DFT results

fluorinated rutile SnO2(110) surface with F coverage of 9.3 nm⁻², reaction SnCl* + 3 F* → Sn vacancy + SnF3Cl(g) at a top Sn atom (originally bonded to 5 O and 1 F), 1.29 nm² cell
functional: ωB97M-V//r2SCAN+rVV10
remark: not checked against measurements; sensitive to the slab's thickness
desorption energy (E_des) of the etch product: 5.84 eV

fluorine-passivated β-Ga2O3(010) with 11.6 fluorine atoms per nm², reaction Ga(SCH3)* + 2 F* → Ga vacancy + GaF2(SCH3)(g) at a top Ga atom (originally bonded to 3 F and 2 O), 1.37 nm² cell
functional: r2SCAN+rVV10
remark: not checked against measurements; the surface is metastable, as it has a lower form
desorption energy (E_des) of the etch product: 5.56 eV

chlorinated m-HfO2(-111), Cl areal density 9.2 × 10¹⁴ cm⁻², reaction Hf(OCH3)2* + 2 Cl* → Hf vacancy + HfCl2(OCH3)2(g) at a top Hf atom (originally bonded to 4 O and 3 Cl), 1.31 nm² cell
functional: r2SCAN+rVV10
remark: not checked against measurements; includes the strain of a crowded layer; may include a rearrangement of the surface
desorption energy (E_des) of the etch product: 2.68 eV

LaCl3(10-10), reaction La(acac)3* → La vacancy + La(acac)3(g) at a top La atom (originally bonded to 8 Cl), 1.96 nm² cell
functional: rev-vdW-DF2//r2SCAN+rVV10
remark: not checked against measurements
desorption energy (E_des) of the etch product: 3.88 eV

α-phase AlF3(11-20), reaction AlCl2* + F* → Al vacancy + AlFCl2(g) at a top Al atom (originally bonded to 5 F), 1.39 nm² cell
functional: ωB97M-V//r2SCAN+rVV10
remark: not checked against measurements; a state may be metastable
desorption energy (E_des) of the etch product: 3.49 eV

bare α-Al2O3(0001), reaction AlCl3(TMEDA)* + 3 H* (on O) → Al vacancy holding 3 H + AlCl3(TMEDA)(g) (TMEDA = tetramethylethylenediamine) at a top Al atom (originally bonded to 3 O), 1.37 nm² cell
functional: ωB97M-V//r2SCAN+rVV10
remark: not checked against measurements; a state may be metastable
desorption energy (E_des) of the etch product: 2.43 eV

pristine bixbyite In2O3(111) surface, reaction InCl3(NH3)2* + 3 H* (on O) → In vacancy holding 3 H + InCl3(NH3)2(g) at a top In atom (originally bonded to 5 O), 1.78 nm² cell
functional: RPBE//r2SCAN+rVV10
remark: not checked against measurements
desorption energy (E_des) of the etch product: 1.13 eV

MgCl2(10-14), reaction Mg(OCH3)* + Cl* → Mg vacancy + MgCl(OCH3)(g) at a top Mg atom (originally bonded to 5 Cl), 1.56 nm² cell
functional: HSE06-D3(BJ)//r2SCAN+rVV10
remark: not checked against measurements
desorption energy (E_des) of the etch product: 4.05 eV

BaF2 (111), reaction Ba(acac)2* → Ba vacancy + Ba(acac)2(g) at a top Ba atom (originally bonded to 7 F), 1.48 nm² cell
functional: RPBE//r2SCAN+rVV10
remark: not checked against measurements
desorption energy (E_des) of the etch product: 1.93 eV

Ru(0001) (one adatom), reaction Ru(hfac)3* → Ru(hfac)3(g) at the added Ru atom (originally bonded to 3 Ru), 1.57 nm² cell
functional: rev-vdW-DF2//r2SCAN+rVV10
remark: not checked against measurements; crowded by its periodic images; its electronic state is in doubt
desorption energy (E_des) of the etch product: 4.29 eV

F-terminated wurtzite ZnO(10-10) with 11.9 F/nm², reaction Zn(OCH3)* + F* → Zn vacancy + ZnF(OCH3)(g) at a top Zn atom (originally bonded to 4 F and 1 O), 1.34 nm² cell
functional: RPBE//r2SCAN+rVV10
remark: not checked against measurements; the surface is metastable, as it has a lower form
desorption energy (E_des) of the etch product: 1.60 eV

CoCl2 (10-14), reaction Co(C2H5)2* → Co vacancy + Co(C2H5)2(g) at a top Co atom (originally bonded to 5 Cl), 1.49 nm² cell
functional: RPBE//r2SCAN+rVV10
remark: not checked against measurements; another spin state is close in energy; its electronic state is in doubt
desorption energy (E_des) of the etch product: 0.88 eV

MgF2 (110), reaction Mg(acac)2* → Mg vacancy + Mg(acac)2(g) at a top Mg atom (originally bonded to 5 F), 1.58 nm² cell
functional: HSE06-D3(BJ)//r2SCAN+rVV10
remark: not checked against measurements; a state may be metastable
desorption energy (E_des) of the etch product: 4.55 eV

fivefold site on the (100) surface of ScF3, reaction ScBr3* → Sc vacancy + ScBr3(g) at a top Sc atom (originally bonded to 5 F), 1.62 nm² cell
functional: HSE06-D3(BJ)//r2SCAN+rVV10
remark: not checked against measurements; a state may be metastable; the vacancy's form may be peculiar to r2SCAN+rVV10
desorption energy (E_des) of the etch product: 5.41 eV

GaF3(01-12) plus one GaF3 unit, reaction Ga(acac)3* → Ga(acac)3(g) at the added Ga atom (originally bonded to 6 F), 2.01 nm² cell
functional: HSE06-D3(BJ)//r2SCAN+rVV10
remark: not checked against measurements; a state may be metastable; crowded by its periodic images
desorption energy (E_des) of the etch product: 2.40 eV

HfF4 (100), reaction Hf(C2H5)2* + 2 F* → Hf vacancy + HfF2(C2H5)2(g) at a top Hf atom (originally bonded to 6 F), 1.52 nm² cell
functional: RPBE//r2SCAN+rVV10
remark: not checked against measurements
desorption energy (E_des) of the etch product: 0.06 eV

bare (110) surface of rutile TiO2, reaction Ti(CF3COO)4* + 4 H* (on O) → Ti vacancy holding 4 H + Ti(CF3COO)4(g) at a top Ti atom (originally bonded to 5 O), 1.15 nm² cell
functional: RPBE//r2SCAN+rVV10
remark: not checked against measurements; a state may be metastable; crowded by its periodic images; sensitive to the slab's thickness
desorption energy (E_des) of the etch product: 0.15 eV

InF3 (01-12), reaction In(OCH3)3* → In vacancy + In(OCH3)3(g) at a top In atom (originally bonded to 6 F), 1.17 nm² cell
functional: RPBE//r2SCAN+rVV10
remark: not checked against measurements
desorption energy (E_des) of the etch product: 2.94 eV

fluorinated m-HfO2(-111) with 18.3 F/nm², reaction Hf(hfac)3* + F* → Hf vacancy + HfF(hfac)3(g) at a top Hf atom (originally bonded to already come out onto the surface, 6.3 Å from its site, and has 6 F), in a rebuilt form of the surface, 1.31 nm² cell
functional: RPBE//r2SCAN+rVV10
remark: not checked against measurements; crowded by its periodic images; the surface has many rebuilt forms, and lower ones may exist; the surface is metastable, as it has a lower form
desorption energy (E_des) of the etch product: -1.40 eV

Ir(111) (one adatom), reaction Ir(HCOO)2* → Ir(HCOO)2(g) at the added Ir atom (originally bonded to 3 Ir), 1.59 nm² cell
functional: rev-vdW-DF2//r2SCAN+rVV10
remark: not checked against measurements
desorption energy (E_des) of the etch product: 4.47 eV

amorphous HfF4, reaction Hf(PMe3)* + 4 F* → Hf vacancy + HfF4(PMe3)(g) at a top Hf atom (originally bonded to 6 F), 1.39 nm² cell
functional: rev-vdW-DF2//r2SCAN+rVV10
remark: not checked against measurements; one site of one small amorphous model
desorption energy (E_des) of the etch product: 2.77 eV

LaF3(0001), reaction La(PMe3)* + 3 F* → La vacancy + LaF3(PMe3)(g) at a top La atom (originally bonded to 9 F), 1.33 nm² cell
functional: rev-vdW-DF2//r2SCAN+rVV10
remark: not checked against measurements
desorption energy (E_des) of the etch product: 5.31 eV

NiCl2(10-14), reaction Ni(hfac)* + Cl* → Ni vacancy + NiCl(hfac)(g) at a top Ni atom (originally bonded to 5 Cl), 1.44 nm² cell
functional: rev-vdW-DF2//r2SCAN+rVV10
remark: not checked against measurements
desorption energy (E_des) of the etch product: 2.15 eV

SnF4 (001), reaction Sn(acac)3* + F* → Sn vacancy + SnF(acac)3(g) at a top Sn atom (originally bonded to 6 F), 1.65 nm² cell
functional: HSE06-D3(BJ)//r2SCAN+rVV10
remark: not checked against measurements; a state may be metastable; crowded by its periodic images
desorption energy (E_des) of the etch product: 3.69 eV